Computed values

subsurface H interstitial in Rh(111), weakest-bound H at 10.6 atoms/nm² (6/cell), most stable subsurface site at depth ≤ 2.15 Å, others still adsorbed; r²SCAN+rVV10 on rescaled rev-vdW-DF2 geometries (remark: the same calculation in rev-vdW-DF2 missed its lab check on pure metals; the slab may have a lower magnetic state); relative energy (on-surface hydrogen taken as zero): 0.73 eV
4H-silicon carbide, hydrogen–oxygen defect pair (H_i–O_C), 4H polytype, charge 0, spin 1/2, on the quasi-cubic site of C, about C1 symmetry, nucleus: Si with 1 H at 1.55 Å and 3 C at 1.86 to 1.90 Å, 3.29 Å from the atom with the most spin; PBEsol on HSE06 geometries (remark: this charge is never the stable one; the isotropic part lacks core polarization); Si-29 contact hyperfine constant: -193 MHz; anisotropic ²⁹Si hyperfine constant b (A∥ = a + 2b): -18.8 MHz
amorphous In-Ga-Zn-O (In:Ga:Zn = 5:1:6), In atom (with a share of the trapped electrons; neighbours O at 2.08, 2.24 and 2.26 Å; nearest metal In at 2.93 Å; 1.35 Å from the defect) at an O vacancy (charge 0; the missing O was bonded to 3 In; nearest metals In at 1.3 Å, In at 2.2 Å, In at 3.0 Å, Zn at 3.3 Å and In at 3.3 Å); DFT-r2SCAN (remark: not checked against measurements; a learned potential made the glass; includes a lasting rearrangement of the glass; with the core hole its sign may differ); initial-state In 1s core-level binding energy shift relative to the In average in the defect-free film: 0.35 eV; initial-state contribution to the In 1s binding energy shift, referenced to the same atom with no defect present: 0.40 eV
monoclinic IGZO (P2/m), native oxygen interstitial (O_i), Ga and Zn ordered in rows, charge +1, spin 1/2, about Cs symmetry, nucleus: In with 6 O at 2.14 to 2.26 Å, 5.71 Å from the atom with the most spin, mean of 2 alike; r²SCAN on HSE06 geometries (remark: the state is in doubt); NQCC of ¹¹⁵In: 188 MHz; net spin within the atom's Voronoi cell: 0.000 electrons
V_O-2H complex in a-InZnO with In:Zn = 1:5, site-averaged value; HISS + transition-state theory with r²SCAN prefactors (remark: a learned potential made the glass; not checked against measurements; a larger cell would probably lower r2SCAN's barrier at most sites); decimal logarithm of the per-second rate of the lowest-barrier step from two metal-bonded H to one metal-bonded H plus a hydroxyl group at 100 °C, charge 0: -4.6; decimal logarithm of the per-second rate of the lowest-barrier step from two metal-bonded H to one metal-bonded H plus a hydroxyl group at 250 °C, charge 0: 0.5; decimal logarithm of the per-second rate of the lowest-barrier step from two metal-bonded H to one metal-bonded H plus a hydroxyl group at 400 °C, charge 0: 3.4
Bi-doped GaAs (F-43m, 3.4×10²⁰ cm⁻³, 1.56% of As sites substituted), periodic dopants in charge state q = 0, undoped lattice parameters from r2SCAN, w/o SOC; LAK on r²SCAN geometries (remark: not checked against measurements); L-valley energy relative to the conduction band minimum in the undoped host: 0.271 eV; doping-induced shift of the L valley relative to the conduction band edge: -0.001 eV
bare Ru(0001) against SiOCH (modelled by methylated amorphous SiO2 with 2.8 Si-CH3 and 1.4 OH per nm²), initial uptake of RuO4 after the inhibitor 3-hexyne (100 Pa; a layer with a one-molecule gap in each cell wherever it stays), precursor pressure of 10 Pa; transition-state theory on optB88-vdW//r²SCAN+rVV10 (no better than guessing on published processes) (remark: r2SCAN+rVV10 missed its lab check on sticking probabilities; first steps on ideal surfaces, not a film's selectivity; one patch of a glass that a learned potential made; the slab may have a lower form; this approach missed its lab check on selectivity; uptake on Ru(0001) may be too high; uptake on SiOCH may be too low); log10 of the relative uptake rate on Ru(0001) versus SiOCH at 150 °C: 12.0; log10 of the relative uptake rate on Ru(0001) versus SiOCH at 250 °C: 10.5; log10 of the relative uptake rate on Ru(0001) versus SiOCH at 350 °C: 9.5
TiN (100), bare, reaction [C5H4N]* + Mo(PhEt)2 → [C5H4N]Mo(PhEt)* + PhEt (Mo(PhEt)2 = bis(ethylbenzene)molybdenum) at a full inhibitor layer of pyridine (bound by pyridine → C5H4N* + ½ H2; 4.5 per nm²), less one molecule per cell,, lateral cell area: 1.78 nm²; optB88-vdW//r²SCAN+rVV10 (remark: not checked against measurements; a structure isn't fully relaxed; from a constrained structure, not a true saddle); TS energy relative to separated reactants: 1.67 eV
Si2H6* → 2 SiH3* on Cu(111); harmonic transition-state theory on RPBE//rev-vdW-DF2 (remark: it probably has a faster way to split); log10 of the reverse rate constant in s⁻¹ at 300 °C, per site at unit coverages: 9.4; log10 of the reaction probability per gas-surface collision at 300 °C: -4.8
gaseous GaMe2(NHMe), name: dimethyl(methylamido)gallium; ωB97X-D3(BJ); Hirshfeld charge on Ga: 0.51 e; net charge on each methyl ligand from Hirshfeld population analysis: -0.16 e; Hirshfeld charge on the methylamido ligand: -0.19 e
O dangling bond (backed by one Si) with added H near the interface of SiO2 on Si0.75Ge0.25(110) strained to Si, 5.8 Å into the a-SiO2 from interface 1; DFT-r2SCAN (remark: one site in one model; shallow levels aren't counted; a lower structure may be missing); sole stable charge state within the Si0.75Ge0.25 band gap: 0.00 e
third transition state in the aqueous cleavage of the Si-O bond of Si(OSi(OH)3)2F-OSi(OH)3 (a cluster model of SiO2) by water, 3 further explicit waters, in pure water, associative path; at this point: H transfer; ωB97M-V/SMD//B3LYP-D4; Wiberg index of the scissile Si–O bond to the leaving group: 0.42; IAO net charge q(Si) of the central atom: 1.93 e; IAO charge on the leaving O: -0.92 e
aqueous cleavage of the Sn-O bond of Sn(OH)3-OZn(OH)(H2O)2 (a cluster model of an oxide of In, Ga, Zn or Sn, such as IGZO or ITO) by HCl, 3 additional explicit water molecules, 1 M preassociated etchant, incoming ligand binds to the metal first; PBE0-D3(BJ)/SMD//B3LYP-D4 (remark: this method missed its lab check; includes the metal's uptake of water; the metal may hold too few waters; forms with a further bridge, which can be much lower, were left out); Gibbs free energy of association of the separated reactants into the reactant complex at 25 °C: -122.6 kJ mol⁻¹; relative Gibbs energy of TS1 (Sn-Cl formation, 25 °C, separated reactants taken as zero): -92.9 kJ mol⁻¹; ΔG of the intermediate vs. separated reactants (bond intact, new ligand other than H2O on the metal, 25 °C): -137.3 kJ mol⁻¹; relative free energy of TS2 at 25 °C (Sn-O cleavage, separated reactants taken as zero): -78.6 kJ mol⁻¹; ΔG of the product complex vs. separated reactants (25 °C): -112.7 kJ mol⁻¹
a free-standing (10-10) film of 6 cation layers cut from wurtzite (P63mc) ZnO, 2×1 cell, with 3 H2O taken up on each face per 34 Å² cell; r²SCAN+rVV10 (remark: not checked against measurements); total energy referenced to the bulk P63mc wurtzite crystal and isolated H2O molecules (T = 0 K): -87.0 meV per cation
polar orthorhombic (Pca21) HfO2 with Bi on 6.25% of the cation sites and compensating vacancies on 1.56% of the O sites, stress-free, one quasi-random Hf30Bi2O63 cell, single domain, axis 1 the long one and 3 along the polarization as counted from fluorite; DFT-PBEsol (remark: not checked against measurements); piezoelectric coefficient d33: -1.8 pm/V; piezoelectric coefficient d31: -3.4 pm/V; piezoelectric coefficient d32: -2.2 pm/V; piezoelectric coefficient d15: -3.6 pm/V; piezoelectric coefficient d24: 7.3 pm/V; d33,f (clamped film, along c): -3.55 pm/V
bare Ru(0001), reaction Ru(PhEt)(Et-chd) → Ru(PhEt)* + Et-chd* (Ru(PhEt)(Et-chd) = (1-ethyl-1,4-cyclohexadiene)(ethylbenzene)ruthenium) at a full inhibitor layer of bis(dimethylamino)dimethylsilane (bound by SiMe2(NMe2)2 → SiC6H17N2* + ½ H2; 1.9 per nm²), 1.57 nm² cell; optB88-vdW//r²SCAN+rVV10 (remark: not checked against measurements; a higher saddle may lie on the way; from a constrained structure, not a true saddle; the inhibitors move aside, over an unknown barrier); TS energy relative to separated reactants: 2.35 eV; activation energy Ea referenced to the adsorbed state: 3.33 eV; TS energy on the inhibited surface relative to that on the uninhibited surface, each at its best site: 4.17 eV
the gas-phase reaction SiI3OCH(CH2N(CH3)2)(CH3) → SiIOCH(CH2N(CH3)2)(CH3) + I2; ωB97M-V//PBE0-D3(BJ) (remark: not checked against measurements); molar reaction enthalpy at 298 K: 208.2 kJ mol⁻¹
zinc blende GaN with Ca on 4.17% of the cation sites and Ti on 4.17% of the cation sites, stress-free, one quasi-random Ga44Ca2Ti2N48 cell; DFT (LDA) (remark: not checked against measurements); total energy relative to the wurtzite structure: 27.7 meV per formula unit
pristine β-Ga2O3(010), reaction Ga* + SiCl4(g) → [1 Si in Ga's place, with 1 Cl adsorbed]* + GaCl3(g) at a top Ga atom (originally bonded to 3 O), lateral cell area of 1.37 nm²; RPBE//r²SCAN+rVV10 (remark: not checked against measurements; the surface is metastable, as it has a lower form); reaction energy ΔE of the surface conversion: -2.72 eV
SiF4 on (110)-oriented tetragonal MoSi2 with a mixed Mo/Si terminating layer; rev-vdW-DF2; ΔZPE_ads: 0.01 eV; net atoms-in-molecules (AIM) charge of the adsorbate: -0.07 e; work-function difference between the surface with and without the adsorbate, one adsorbate per 1.25 nm²: -0.13 eV; harmonic ν_max of the adsorbate: 986 1/cm
tetragonal (P42/nmc) Hf0.5Zr0.5O2 with Y on 6.25% of the cation sites, Ti on 3.12% of the cation sites and compensating vacancies on 1.56% of the O sites, stress-free, one quasi-random Zr15Hf14Y2TiO63 cell; DFT-HSE06 (remark: the same calculation in r2SCAN+rVV10 missed its lab check); average low-frequency dielectric constant at constant strain: 39.9; ε_min^S (static, smallest principal value): 21.6; intermediate principal static dielectric constant at constant strain: 46.5; largest principal static dielectric constant at fixed strain: 51.7
the gas-phase dissociative electron attachment e⁻ + Pt(OH)2 → Pt(OH)⁻ + OH; ωB97M-V//ωB97X-D3(BJ) (remark: not checked against measurements; a ground state's spin is unsure); thermodynamic energy threshold E_thr at 0 K: 1.79 eV
zinc-blende ZnS (F-43m), O on S's site next to a vacancy of S, in the lowest form on its migration path; DFT-r2SCAN (remark: not checked against measurements); lowest principal value of the defect elastic dipole, q = +2, Fermi energy at the valence-band maximum (expansion positive): -0.4 eV; intermediate principal component of the defect elastic dipole in charge state +2, Fermi energy at the valence-band maximum, positive for a defect that expands the host: 0.0 eV; maximum eigenvalue of the elastic dipole tensor Pij for q = +2 and EF = E_VBM (positive = expansive): 3.2 eV
wurtzite AlN containing 16.7 at.% yttrium relative to total cations, (0001) film, +2% epitaxial strain, one Al40Y8N48 SQS supercell; r²SCAN+rVV10 (remark: not checked against measurements); piezoelectrically stiffened longitudinal sound velocity along the c axis: 9.09 km s⁻¹